Simulation summary

Within r2SCAN+rVV10, the ligand transfer Cl* + Hacac → acac* + HCl, which hands acac to a top Cu atom (originally bonded to 3 Cl) on (110) CuCl surface (A = 1.60 nm² per surface cell) (remark: the product has a lower form; the whole slab distorted, so it may not be the real surface) is found to have a r(O–Cu) for the newly formed bond, product of 2.18 Å.